First-principles data

We ran HSE06 on Tl2CaSnTe4 (thallium calcium tin telluride) (I-42m) and found that its ΔHf is -0.66 eV/atom. When intermetallic Lu4Pt7Ga6 (Im-3m) is calculated with r2SCAN, the ΔHf is -1.12 eV/atom. When LaTiTaO6 (lanthanum titanium tantalum oxide) (C2/c) is calculated with PBE, the ΔHf is -3.17 eV/atom. We ran r2SCAN+rVV10 on AsCa3Cu3P2 (P63/mmc) and found that its ΔHf is -0.97 eV/atom. We ran r2SCAN+U on LiMn4O8 (lithium manganese oxide) (Cm) and found that its ΔHf is -1.93 eV/atom. We ran r2SCAN on intermetallic Cs2In3 (I4/mmm) and found that its ΔHf is -0.31 eV/atom. We ran PBE on LaLu3O6 (lanthanum lutetium oxide) (Pmc21) and found that its ΔHf is -3.42 eV/atom. When molybdenum monocarbide (P63/mmc) is calculated with r2SCAN, the ΔHf is -0.05 eV/atom. Experiment gives MoC (phase not stated) a formation enthalpy of -2 kcal/mol, or -0.0434 eV/atom (298 K).